Computed values

According to r²SCAN, Ru(TeO3)2 (P21/c) has a Ru 4d orbital occupancy per atom of 5.9, an occupied Ru 4d band centre relative to the VBM of -3.61 eV, a Te 5s orbital occupancy per atom of 1.4, an occupied Te 5s band centre relative to the VBM of -9.38 eV, a Te 5p orbital occupancy per atom of 1.9 and an occupied Te 5p band centre relative to the VBM of -5.32 eV. At the r2SCAN+rVV10 level, NaTl<sub>2</sub>U<sub>3</sub>Se<sub>8</sub> (R3m, No. 160) shows a Tl 6s orbital occupancy per atom of 1.9, a Tl 6s-band center vs. E<sub>F</sub> (occupied states) of -4.45 eV, a Tl 6p orbital occupancy per atom of 1.0, a U 6d orbital occupancy per atom of 2.4, a U 5f orbital occupancy per atom of 2.8 and a U 5f-band center vs. E<sub>F</sub> (occupied states) of -0.92 eV. According to r²SCAN, ScTiPt<sub>6</sub> (P4/mmm, No. 123) has a Sc 3d orbital occupancy per atom of 1.8, a Sc 3d-band center vs. E<sub>F</sub> (occupied states) of -3.27 eV, a Ti 3d orbital occupancy per atom of 2.7, a Ti 3d-band center vs. E<sub>F</sub> (occupied states) of -3.11 eV, a Pt 5d orbital occupancy per atom of 8.9 and a Pt 5d-band center vs. E<sub>F</sub> (occupied states) of -3.66 eV. According to r²SCAN, PdZrF<sub>6</sub> (Fm-3m, No. 225) has a Pd 4d orbital occupancy per atom of 8.2, an occupied Pd 4d band centre relative to the VBM of -1.13 eV, a Zr 4d orbital occupancy per atom of 1.5, an occupied Zr 4d band centre relative to the VBM of -4.30 eV, a F 2p orbital occupancy per atom of 5.6 and an occupied F 2p band centre relative to the VBM of -3.35 eV. According to r²SCAN, Nb<sub>2</sub>Co<sub>12</sub>P<sub>7</sub> (P-6, No. 174) has a Nb 4d orbital occupancy per atom of 4.4, a Nb 4d-band center vs. E<sub>F</sub> (occupied states) of -3.09 eV, a Co 3d orbital occupancy per atom of 7.9, a Co 3d-band center vs. E<sub>F</sub> (occupied states) of -2.40 eV, a P 3p orbital occupancy per atom of 3.7 and a P 3p-band center vs. E<sub>F</sub> (occupied states) of -5.84 eV. At the r²SCAN level, Sr<sub>2</sub>InRhO<sub>6</sub> (Fm-3m, No. 225) shows an O 2p orbital occupancy per atom of 5.0 and an O 2p-band center vs. E<sub>F</sub> (occupied states) of -2.89 eV. According to r2SCAN+rVV10, Bi<sub>5</sub>Nb<sub>3</sub>O<sub>15</sub> (Pnc2, No. 30) has an O 2p orbital occupancy per atom of 4.9 and an occupied O 2p band centre relative to the VBM of -2.91 eV. According to r²SCAN, TlAgMg2F6 (Fm-3m) has a Tl 6s orbital occupancy per atom of 1.9, an occupied Tl 6s band centre relative to the VBM of -2.02 eV, a Tl 6p orbital occupancy per atom of 0.5, an occupied Tl 6p band centre relative to the VBM of -4.10 eV, an Ag 4d orbital occupancy per atom of 10 and an occupied Ag 4d band centre relative to the VBM of -1.44 eV. According to r²SCAN, RaHfF<sub>6</sub> (R-3m, No. 166) has a Hf 5d orbital occupancy per atom of 1.5, an occupied Hf 5d band centre relative to the VBM of -2.34 eV, a F 2p orbital occupancy per atom of 5.6 and an occupied F 2p band centre relative to the VBM of -1.33 eV. According to r²SCAN, MgPd4Zn (C2/m) has a Pd 4d orbital occupancy per atom of 9.5, a Pd 4d-band center vs. E<sub>F</sub> (occupied states) of -2.62 eV, a Zn 3d orbital occupancy per atom of 10 and a Zn 3d-band center vs. E<sub>F</sub> (occupied states) of -7.12 eV. At the r²SCAN level, HoAu3 (Pmmn) shows a Ho 5d orbital occupancy per atom of 2.3, a Ho 5d-band center vs. E<sub>F</sub> (occupied states) of -3.28 eV, an Au 5d orbital occupancy per atom of 9.6 and an Au 5d-band center vs. E<sub>F</sub> (occupied states) of -4.67 eV. According to r²SCAN, ordered SrRh<sub>2</sub>In<sub>0.5</sub>Ga<sub>1.5</sub> (P-4m2, No. 115) has a Rh 4d orbital occupancy per atom of 8.6, a Rh 4d-band center vs. E<sub>F</sub> (occupied states) of -2.14 eV, an In 5s orbital occupancy per atom of 1.2, an In 5s-band center vs. E<sub>F</sub> (occupied states) of -5.96 eV, an In 5p orbital occupancy per atom of 2.0 and an In 5p-band center vs. E<sub>F</sub> (occupied states) of -3.16 eV.